Simulation summary

| Formula | Case | Method | Ground-state partial charge on yttrium from Bader analysis [e] | Shift in the QTAIM atomic charge of Y from its value in the defect-free crystal [e] |
|---|---|---|---|---|
| cubic Y$_{2}$O$_{3}$ | O$_\text{i}$ defect, charge 0, atom: Y with 7 O at 2.25 to 2.43 Å, 2.4 Å from the defect | DFT-r2SCAN | 2.21 | 0.01 |